Simulation summary

AgIn₃As₂Te₂ in P4̄m2, shear strain of +0.75% between the [001] and [100] directions / PET-OMat-S (machine-learned potential) / E_strain: 0.136 meV atom⁻¹ / shearing stress (τ): 0.181 GPa
W5MoNi2 in P-4m2 / HSE06 hybrid DFT / computed band gap: 0.00 eV
SnV₂S₅Te in P3m1 / DFT-LDA / net magnetic moment μ: 0.13 μ_B/atom
In4AlP3SbAs in Cc, P1 order with 100% unlike pairs / r²SCANh (remark: doubtful: it includes the strain energy of another functional's geometry) / total-energy difference E − E(ordered Cm): 0.427 meV atom⁻¹